First-principles data

Task: estimate the r²SCAN result for K2CoS2 [Ibam].
Answer: ΔEf -1.06 eV per atom

Q: What does r²SCAN give for Bi2Se6SnTl2 [P-31m, no. 162]?
A: The ΔEf is -0.44 eV per atom.

Task: estimate the r²SCAN result for double perovskite CoIrO6Sr2 [I4/m, no. 87].
Answer: ΔEf -1.96 eV per atom

Q: What does r2SCAN+U give for huntite-type neodymium ferroborate?
A: The ΔEf is -2.49 eV per atom.